Computed values

With r2SCAN ΔSCF on r2SCAN+rVV10 geometries, we obtain for a surface Hf atom (bonded to 5 O, and to 2 Cl of the adsorbate; 0.7 Å below the adsorbate-free surface's top heavy atom) beside reacted TiCl4 (split into Cl3Ti (on Hf and O) and Cl (on Hf)) on clean monoclinic HfO2(001) slab (coverage 0.95 per nm²) (remark: its lab check passed, but had no case like this; the surface is metastable, as it has a lower form; its calibration, in a metal, may not carry over; other products may be lower; less sure for a transition metal in a compound) a core-level Hf 4f7/2 binding energy (from the vacuum level of the adsorbate-free surface, calibrated to one measured line) of 22.21 eV.